DFT results

Crystal; Case; Functional; Remark; Isotropic ⁶⁹Ga hyperfine coupling [MHz]; Principal ⁶⁹Ga hyperfine value (smallest in size) [MHz]; Principal ⁶⁹Ga hyperfine value (middle in size) [MHz]; Principal ⁶⁹Ga hyperfine value (largest in size) [MHz]
gallium zinc oxide (amorphous, 5 Ga per 1 Zn); "Ga atom (neighbours O at 1.80, 1.83 and 1.84 Å; nearest metal Ga at 2.51 Å; 4.83 Å from the defect) with the most spin in its sphere at an O vacancy holding one H (charge 0; as H on metal; the missing O was bonded to 3 Ga; nearest metals Ga at 1.7 Å, Ga at 1.8 Å, Ga at 2.4 Å, Ga at 3.4 Å and Ga at 3.7 Å)"; LAK on r2SCAN geometries; "not checked against measurements; a learned potential made the glass; the isotropic part lacks core polarization; this form is never the stable one in HSE06"; 1152; 1069; 1070; 1316
a-Ga₂O₃; "Ga atom (neighbours O at 1.83, 1.83, 1.86 and 1.88 Å; nearest metal Ga at 2.87 Å; 3.99 Å from the defect) at interstitial H (charge 0; as a hydroxyl; nearest metals Ga at 2.1 Å, Ga at 2.5 Å, Ga at 2.6 Å, Ga at 3.0 Å and Ga at 3.0 Å)"; LAK on r2SCAN geometries; "not checked against measurements; a learned potential made the glass; it may ionize in a larger cell; the isotropic part lacks core polarization; this form is never the stable one in HSE06"; 88.0; 85.0; 86.0; 92.0
amorphous InGaZnO4; "Ga atom (neighbours O at 1.86, 1.90, 1.91 and 1.94 Å; nearest metal Zn at 2.94 Å; 2.05 Å from the defect) at an O vacancy (charge +1; the missing O was bonded to 2 In and 2 Ga; nearest metals In at 2.0 Å, Ga at 2.1 Å, Ga at 2.3 Å, In at 2.6 Å and Zn at 2.9 Å)"; DFT-r2SCAN; "not checked against measurements; a learned potential made the glass; it may ionize in a larger cell; this method's Ga and In couplings were 30 to 70% too small in two measured radicals; the isotropic part lacks core polarization; this form is never the stable one in HSE06"; 281; 258; 261; 324
gallium zinc oxide (amorphous, 2 Ga per 1 Zn); "Ga atom (neighbours O at 1.87, 1.93, 1.98 and 2.02 Å; H at 1.79 Å; nearest metal Ga at 2.83 Å; 1.74 Å from the defect) at an O vacancy holding one H (charge 0; as H on metal; the missing O was bonded to 3 Ga; nearest metals Ga at 1.7 Å, Ga at 1.7 Å, Ga at 2.0 Å, Ga at 3.3 Å and Zn at 3.4 Å)"; LAK on r2SCAN geometries; "not checked against measurements; a learned potential made the glass; the isotropic part lacks core polarization; this form is never the stable one in HSE06"; 62.0; 46.0; 48.0; 91.0
gallium zinc oxide (amorphous, 1 Ga per 1 Zn); "Ga atom (neighbours O at 1.83, 1.93, 1.98, 2.13 and 2.16 Å; nearest metal Ga at 2.99 Å; 3.9 Å from the defect) at an O vacancy (charge +1; the missing O was bonded to 2 Ga and 2 Zn; nearest metals Ga at 1.8 Å, Ga at 1.8 Å, Zn at 2.3 Å, Zn at 2.4 Å and Zn at 3.5 Å)"; HSE06 on r2SCAN geometries; "not checked against measurements; a learned potential made the glass; this method's Ga and In couplings were 30 to 70% too small in two measured radicals; the isotropic part lacks core polarization; this form is never the stable one in HSE06"; 109; 107; 107; 114
amorphous In-Ga-Zn-O (In:Ga:Zn = 1:3:2); "Ga atom (neighbours O at 1.82, 1.85, 1.86 and 1.92 Å; nearest metal In at 3.01 Å; 4.53 Å from the defect) at an O vacancy (charge +1; the missing O was bonded to 2 In, 1 Ga and 1 Zn; nearest metals In at 2.0 Å, In at 2.0 Å, Ga at 2.2 Å, Zn at 2.5 Å and Zn at 3.6 Å)"; HSE06 on r2SCAN geometries; "not checked against measurements; a learned potential made the glass; this method's Ga and In couplings were 30 to 70% too small in two measured radicals; the isotropic part lacks core polarization; this form is never the stable one in HSE06"; 144; 137; 138; 156
indium gallium oxide (amorphous, 1 In per 5 Ga); "Ga atom (neighbours O at 1.86, 1.89 and 1.89 Å; nearest metal Ga at 2.80 Å; 1.6 Å from the defect) with the most spin in its sphere at an O vacancy (charge +1; the missing O was bonded to 3 Ga; nearest metals Ga at 1.6 Å, Ga at 1.8 Å, Ga at 2.1 Å, Ga at 3.2 Å and Ga at 3.9 Å)"; LAK on r2SCAN geometries; "not checked against measurements; a learned potential made the glass; the isotropic part lacks core polarization; this form is never the stable one in HSE06"; 1591; 1522; 1525; 1728